Simulation summary

[LAK on r2SCAN geometries] reduced-density amorphous InGaZnO4 (ρ = 4.75 g cm⁻³), O vacancy holding one H (charge 0; with one electron trapped on metals) (remark: not checked against measurements; a learned potential made the glass; such forms are almost never the stable ones; some sites may ionize in a larger cell): standard deviation of the whole ESR pattern from In, Ga and H hyperfine splittings (mean over 12 sites) = 489.4 mT, standard deviation of the whole ESR pattern from In, Ga and H hyperfine splittings (lowest of 12 sites) = 72.3 mT, standard deviation of the whole ESR pattern from In, Ga and H hyperfine splittings (highest of 12 sites) = 813.0 mT, scatter (1σ) of the standard deviation of the whole ESR pattern from In, Ga and H hyperfine splittings (over 12 sites) = 264.6 mT
[HSE06 on r2SCAN geometries] amorphous In-Ga-O with In:Ga = 1:5, interstitial H (charge 0; with a neutral H atom or a hole on O) (remark: not checked against measurements; a learned potential made the glass; such forms are almost never the stable ones; most sites aren't minima in HSE06): standard deviation of the whole ESR pattern from In, Ga and H hyperfine splittings (mean over 5 sites) = 23.3 mT, standard deviation of the whole ESR pattern from In, Ga and H hyperfine splittings (lowest of 5 sites) = 21.0 mT, standard deviation of the whole ESR pattern from In, Ga and H hyperfine splittings (highest of 5 sites) = 24.7 mT, scatter (1σ) of the standard deviation of the whole ESR pattern from In, Ga and H hyperfine splittings (over 5 sites) = 1.5 mT
[HSE06 on r2SCAN geometries] amorphous Ga-Zn-O with Ga:Zn = 1:5, O vacancy (charge +1; the missing O was bonded to 2 Ga and 1 Zn; nearest metals Ga at 1.6 Å, Zn at 1.8 Å, Ga at 2.1 Å, Zn at 3.4 Å and Zn at 3.4 Å) (remark: not checked against measurements; a learned potential made the glass; this form is never the stable one in HSE06): standard deviation of the whole ESR pattern from In, Ga and H hyperfine splittings = 69.9 mT, standard deviation of the whole ESR pattern from In, Ga and H hyperfine splittings (without the nucleus that adds most) = 1.2 mT, participation ratio of the spin (as a share of a cell of about 150 atoms) = 0.045
[HSE06 on r2SCAN geometries] amorphous In-Ga-Zn-O (In:Ga:Zn = 3:2:1), O vacancy holding two H (charge +1; as H2; the missing O was bonded to 2 In, 1 Ga and 1 Zn; nearest metals Ga at 2.0 Å, Zn at 2.6 Å, In at 2.8 Å, In at 3.1 Å and In at 3.6 Å) (remark: not checked against measurements; a learned potential made the glass; it may ionize in a larger cell; this form is never the stable one in HSE06): standard deviation of the whole ESR pattern from In, Ga and H hyperfine splittings = 120.9 mT, standard deviation of the whole ESR pattern from In, Ga and H hyperfine splittings (without the nucleus that adds most) = 46.4 mT, participation ratio of the spin (as a share of a cell of about 170 atoms) = 0.022